First-principles data

| Formula | Space group | System | Theory | Relative energy vs. P3 ordering [meV per atom] |
|---|---|---|---|---|
| GeSi$_{3}$O$_{8}$ | P312, No. 149 | P312 configuration, 50% heteroatomic pairs | PBEsol | 0.077 |
| SnGeSi$_{2}$O$_{8}$ | P321, No. 150 | P321 configuration, 0% heteroatomic pairs | rigid-ion Morse (force field) | 2.582 |